Calculated properties

According to r²SCAN+D3(BJ), In4NPAs2 [P-42m, tetragonal] has a DOS near E_F (about ±0.2 eV) of 0.069 states/eV per atom.

At the DFT (r2SCAN) level, CuAuGa2S4 [I-4, tetragonal] shows a directional harmonic mean hole mass ⟨1/m_h*⟩⁻¹ of 0.435 mₑ.

According to DFT (LDA), AgInP2Se5S [P1, triclinic] (remark: doubtful) has a directional harmonic mean hole mass ⟨1/m_h*⟩⁻¹ of 0.808 mₑ.

At the DFT (PBEsol) level, Cs2PdTe2 [Immm] shows a lowest Γ-point phonon frequency excluding acoustic modes (imaginary reported as negative) of 36.42 1/cm, an average electronic part of the relative permittivity of 7.523 and a n_∞ (orientational average) of 2.743.

According to DFT (PBEsol), RbSrCaO6I [R3, rhombohedral] (remark: doubtful: two programs disagree under PBEsol) has an optical anisotropy Δn (n_e − n_o) of 0.035.

According to PBE0-1/3, TaNiGa [F-43m, cubic] has a calculated energy gap of 1.25 eV.

At the DFT (PBEsol) level, NaBaScWO6 [F-43m, cubic] shows a formation energy from the elements of -2.82 eV atom⁻¹.

At the rMS-RPBEl level, TaW2Mo5 [I4/mmm] shows a calculated energy gap of 0.00 eV.

According to TPSS, HfZrSnC [P6_3mc, hexagonal] has a formation energy from the elements of -0.92 eV atom⁻¹.

According to hybrid DFT (HSE06), Y2AgAuTe [P-6m2, hexagonal] (under 1.5 GPa pressure) has a DOS near E_F (about ±0.2 eV) of 0.760 states/eV per atom.

At the PET-OMAD-S (machine-learned potential) level, PtSi [P4/nmm] (remark: without LO-TO splitting) shows a highest optical phonon frequency at Γ of 379 1/cm.

At the DFT (PBEsol) level, AgZn2AlS4 [I-42m] shows an elastic stiffness c33 of 99.55 GPa, an elastic stiffness c44 of 38.24 GPa, a highest zone-center phonon frequency of the computed cell of 441.3 1/cm, a polycrystalline Poisson's ratio ν (Hill average) of 0.338, a speed of sound (longitudinal, polycrystalline) of 5.288 km s⁻¹ and a transverse sound velocity v_t of the polycrystalline aggregate of 2.616 km s⁻¹.

At the SCAN+rVV10 level, InGa2N3 [I-4m2, tetragonal] shows a calculated direct band gap of 0.962 eV.

At the r²SCAN+D3(BJ) level, tetragonal scheelite BiVO4 shows a formation energy from the elements of -2.13 eV atom⁻¹.

According to DFT (PBEsol), YHf2 [R-3m, rhombohedral] has a formation energy from the elements of 0.12 eV atom⁻¹.

At the SevenNet-0 (machine-learned potential) level, FeZn2 [Cmcm] (remark: doubtful: it relaxed to a cell whose proportions differ from the given one's by over 8%) shows a formation energy from the elements of -0.04 eV atom⁻¹.

At the r²SCANh level, Si3GeO8 [Pmmm] shows a calculated energy gap of 5.95 eV.

According to hybrid DFT (HSE06), KCuF2 [R-3m, rhombohedral] has a volumetric mass density of 2.703 g/cc, an average nearest-neighbor distance of 2.023 Å, a cell length a of 3.976 Å, a unit-cell parameter c of 18.93 Å and a mean bond length between the K site and its 6 nearest neighbours of 2.660 Å.

At the GAM level, Ca2Ta2O7 [Fd-3m] (at 5 GPa) shows a calculated energy gap of 2.29 eV.

At the DFT (r2SCAN) level, VFeF6 [R-3, rhombohedral] (remark: doubtful: the run may have ended in a false, metastable or unconverged electronic or spin state) shows a volume of 14.2 Å³/atom.

At the MACE-MPA-0 (machine-learned potential) level, BSi2As [I-42d] (+1% biaxial strain in the (100) plane, other dimensions held) (remark: without LO-TO splitting) shows a highest optical phonon frequency at Γ of 404 1/cm.

According to DFT (r2SCAN), C3Ge2Si [P3m1] has a volume of 11.4 Å³/atom.

According to rVV10, ordered HfSe1.5Te0.5 [Cm, monoclinic] (under 8 GPa pressure) has a lowest Γ-point phonon frequency excluding acoustic modes (imaginary reported as negative) of 62.60 1/cm.

According to DFT (LDA), In4AlN2P3 [R3m, rhombohedral] has a formation energy from the elements of -0.21 eV atom⁻¹.

At the hybrid DFT (HSE06) level, CaLaPt [Cmcm] shows a calculated energy gap of 0.00 eV.

At the SCAN+rVV10 level, BeCdO2 [I-42d, tetragonal] (ε = +2% along [100], all other strain components zero) shows a strain energy per atom of 3.032 meV per atom and a stress along the uniaxial loading direction (positive for tension) of 5.062 GPa.

According to DFT (r2SCAN), YZrIn [I4mm, tetragonal] has a volume of 25.6 Å³/atom.

According to r²SCAN+rVV10, Zn2GeSiAs4 [I-42m, tetragonal] has a formation energy from the elements of -0.21 eV atom⁻¹.

At the DFT (r2SCAN) level, Cs2PtH6 [Fm-3m] shows a volume of 20.1 Å³/atom.

At the hybrid DFT (HSE06) level, BaSr2S3 [Immm, orthorhombic] shows a K_0 of 48 GPa.

At the DFT (PBEsol) level, Ag2SiSe3 [Imm2] shows a lowest Γ-point phonon frequency excluding acoustic modes (imaginary reported as negative) of 20.07 1/cm.

According to DFT (r2SCAN), Ga [R-3m, rhombohedral] (under 1 GPa pressure) has a lowest Γ-point phonon frequency excluding acoustic modes (imaginary reported as negative) of 45.77 1/cm.